Calculated properties

crystal & symmetry & case & method & result & lab value \\
\hline
Ba-Mn-Sn compound BaMnSn & #129 & - & DFT (r2SCAN) & calculated density 5.51 g/cm³; formation energy with respect to competing phases 27 meV per atom; E$_{coh}$ per atom 3.38 eV atom⁻¹; total density of states (TDOS) at E$_F$ 0.08 per eV per atom & - \\
lead bromide PbBr$_2$ & #136 & - & r²SCAN+rVV10 & calculated density 5.38 g/cm³; formation energy with respect to competing phases 59 meV per atom; E$_{coh}$ per atom 3.02 eV atom⁻¹ & PbBr2 (Pnma): density 6.68 g/cm³, cohesive energy 166.3 kcal/mol, or 2.404 eV per atom \\
Fe$_2$SiO$_5$ & #141 & - & r²SCAN+U & calculated density 4.04 g/cm³ & - \\
UGeTe & I4/mmm & - & r²SCAN+rVV10 & calculated density 9.66 g/cm³; formation energy with respect to competing phases 25 meV per atom; E$_{coh}$ per atom 4.93 eV atom⁻¹; total density of states (TDOS) at E$_F$ 0.50 per eV per atom & density 9.81 g/cm³ (tetragonal, X-ray density) \\
nickel palladium telluride NiPd$_2$Te$_2$ & #115 & - & DFT (r2SCAN) & calculated density 9.08 g/cm³; E$_{coh}$ per atom 3.70 eV atom⁻¹; total density of states (TDOS) at E$_F$ 0.60 per eV per atom & - \\
Ti-Ni-In compound Ti$_4$Ni$_7$In$_4$ & #215 & - & DFT (r2SCAN) & calculated density 8.02 g/cm³; formation energy with respect to competing phases 46 meV per atom; E$_{coh}$ per atom 4.40 eV atom⁻¹; total density of states (TDOS) at E$_F$ 0.70 per eV per atom & - \\
BaCu2O4 & P42/mmc & no spin & r²SCAN+rVV10 & calculated density 4.70 g/cm³; E$_{coh}$ per atom 4.46 eV atom⁻¹ & - \\
MgMn5As4 & P-4m2 & - & DFT (r2SCAN) & calculated density 4.69 g/cm³; E$_{coh}$ per atom 3.42 eV atom⁻¹ & - \\
lithium tantalum selenide LiTaSe$_2$ & #187 & - & DFT (r2SCAN) & calculated density 7.32 g/cm³; formation energy with respect to competing phases 128 meV per atom; E$_{coh}$ per atom 4.67 eV atom⁻¹; total density of states (TDOS) at E$_F$ 0.21 per eV per atom & - \\
Rb$_2$SbF$_5$ & #63 & - & DFT-PBE & calculated density 3.86 g/cm³; formation energy with respect to competing phases -43 meV per atom; E$_{coh}$ per atom 3.87 eV atom⁻¹ & - \\
lanthanum platinum silicide LaPt$_2$Si$_2$ & #139 & - & DFT (r2SCAN) & calculated density 10.65 g/cm³; formation energy with respect to competing phases 27 meV per atom; E$_{coh}$ per atom 6.09 eV atom⁻¹; total density of states (TDOS) at E$_F$ 0.39 per eV per atom & - \\
cobalt iron fluoride Co$_3$Fe$_2$F$_{15}$ & #1 & - & r²SCAN+U & calculated density 3.44 g/cm³; formation energy with respect to competing phases 14 meV per atom & - \\
VCrRh6 & Fm-3m & - & DFT (r2SCAN) & calculated density 11.08 g/cm³; formation energy with respect to competing phases 13 meV per atom; E$_{coh}$ per atom 5.38 eV atom⁻¹ & - \\
Hf-Pt compound HfPt$_3$ & #194 & - & DFT-PBE & calculated density 19.28 g/cm³; formation energy with respect to competing phases 31 meV per atom; E$_{coh}$ per atom 6.80 eV atom⁻¹; total density of states (TDOS) at E$_F$ 0.16 per eV per atom & - \\
EuPtSn & Pnma & - & DFT (r2SCAN) & calculated density 11.05 g/cm³; formation energy with respect to competing phases -78 meV per atom; E$_{coh}$ per atom 4.73 eV atom⁻¹; total density of states (TDOS) at E$_F$ 0.68 per eV per atom & - \\
ZrReB & P-62m & - & DFT (r2SCAN) & calculated density 11.60 g/cm³; formation energy with respect to competing phases 264 meV per atom; E$_{coh}$ per atom 6.95 eV atom⁻¹; total density of states (TDOS) at E$_F$ 0.89 per eV per atom & - \\